We ran DFT (LDA) on tetragonal RbNaMg$_2$Bi$_2$ in P4mm and found that its mean atomic volume is 31.4 Å3/atom.
When a (100) slab of tetragonal LaRhPdGa$_2$ in P4/nmm (6.5 Å film) is calculated with DFT-r2SCAN, the density of electronic states g(E) within roughly 0.2 eV on either side of the Fermi level is 0.666 states/eV per atom.
When a two-dimensional (2D) nanosheet of Zr$_6$S$_3$Se$_8$Cl (middle pair) is calculated with DFT-HSE06 (remark: doubtful: it includes the strain energy of another functional's geometry), the binding energy E$_b$ of the defect pair (negative for attraction) is 0.057 eV.
When PrTeCl in P4/nmm is calculated with DFT-HSE06, the calculated energy gap is 0.95 eV.
When monoclinic ScAgTiSeS$_3$ in C2/m is calculated with DFT-PBEsol, the formation energy from the elements is -1.24 eV per atom.
When the (101) surface of Ti6CSb2 in Fm-3m (19.1 Å film) is calculated with PET-OMat-S (machine-learned potential), the E$_{surf}$ is 1.25 J m⁻².
We ran DFT-r2SCAN on a (110) slab of cubic MgHfPtZn in F$\bar{4}$3m (4.5 Å film) and found that its calculated energy gap is 0.00 eV.
We ran optB86b-vdW on the (101) surface of CsPbCl2Br in P4/mbm (9.4 Å film) and found that its ionization energy is 6.05 eV.
We ran DFT-PBEsol on the $\mathrm{V_{Te}}$ (q = 0) defect (3-fold site) in tetragonal Ti$_4$SnTe$_8$ in I$\bar{4}$m2 (26-atom cell) and found that its density of electronic states g(E) within roughly 0.4 eV on either side of the Fermi level is 0.701 states/eV per atom, its spin polarization near the Fermi level is 11.60 %, its total spin magnetic moment of the cell is 4.497 Bohr magnetons and its maximum atom-resolved spin moment is 0.631 Bohr magnetons.
When orthorhombic CuAuAgIn$_2$Sn in Pmm2 is calculated with DFT (LDA), the mean atomic volume is 20.4 Å3/atom.
We ran HISS on tetragonal UGeTe in I4/mmm and found that its maximum atom-resolved spin moment is 1.942 Bohr magnetons. Experiment gives it an ordered moment of 1.5 μB (UGeTe type, for U).
When a (100) slab of tetragonal HfNb$_2$N in P4/nmm (6.5 Å film) is calculated with DFT-HSE06, the workfunction is 3.56 eV.
We ran DFT-r2SCAN on HfTaAg in P4/nmm and found that its density of electronic states g(E) within roughly 0.4 eV on either side of the Fermi level is 0.779 states/eV per atom.
We ran DFT-r2SCAN on a (100) slab of tetragonal La$_2$RhAl$_4$Ge$_2$ in I4/mmm (6.4 Å film) and found that its E$_{surf}$ is 1.22 J m⁻².
When tetragonal Ra$_2$SH$_2$ in I4/mmm is calculated with PET-MAD-S 1.6 (machine-learned potential), the mean atomic volume is 25.5 Å3/atom.
We ran DFT-HSE06 on the $\mathrm{Ag_{i}}$ (q = 0) defect in tetragonal ScAg$_2$GaS$_4$ in I$\bar{4}$ (32-atom cell, from the pure elements) (remark: doubtful: it includes the strain energy of another functional's geometry) and found that its E$_f$ is 2.56 eV.
When a (110) slab of orthorhombic Mg$_3$Pd$_3$Ga$_2$ in Cmcm (7.7 Å film) is calculated with DFT-HSE06, the density of electronic states g(E) within roughly 0.2 eV on either side of the Fermi level is 0.327 states/eV per atom.
When a sheet of Ga2TeSe in Pnma (1 layer) is calculated with PBEsol+D3, the formation energy from the elements is -0.36 eV per atom.
We ran PET-OMAD-S (machine-learned potential) on the $\mathrm{B_{i}}$ (q = 0) defect in cubic NbMo$_{15}$ in Pm$\bar{3}$m (32-atom cell, Nb-rich) and found that its E$_f$ is 1.55 eV.
When rock-salt NbC in Fm-3m is calculated with DFT-PBEsol, the unit-cell parameter a is 4.450 Å. In experiments on NbC (Fm-3m), a = 4.471 Å (cubic).
We ran PET-OMat-S (machine-learned potential) on monoclinic Ba$_4$Pd$_5$Rh$_3$Cd$_4$ in Cm and found that its bulk modulus B$_0$ is 33 GPa.
We ran DFT-PBEsol on hexagonal HfTiPd$_4$Al$_2$ in P$\bar{6}$m2 (remark: without LO-TO splitting) and found that its top zone-centre optical mode is 338 cm-1.
We ran DFT-HSE06 on the $\mathrm{As_{Se}}$ defect (site 2 of 7) in monoclinic GeGa$_4$Se$_7$ in Pc (1 in 28) and found that its substitution energy is 1.72 eV.
When tetragonal La$_4$AgPdNi$_6$As$_8$ in I$\bar{4}$2m is calculated with DFT-PBEsol, the enthalpy of mixing ΔH$_{mix}$ from the P$\bar{4}$m2 end members La$_2$PdNi$_3$As$_4$ and La$_2$AgNi$_3$As$_4$ is 0.340 meV atom⁻¹.